Calculated properties

formula & case & method & remark & optical permittivity perpendicular to c & optical permittivity along c \\
\hline
wurtzite GaN with 12.5% Ca and 12.5% Ge on the cation sublattice & stress-free, one quasi-random Ga36Ca6Ge6N48 cell & LDA & the same calculation in r2SCAN+rVV10 missed its lab check & 5.93 & 6.05 \\
wurtzite-type ZnO with cadmium substituted on 8.33% of the cation sites & (0001) film at -2% biaxial strain, one quasi-random Zn44Cd4O48 cell & PBEsol & the same calculation in r2SCAN+rVV10 missed its lab check; the gap is narrow, which makes responses unsure & 5.71 & 5.80 \\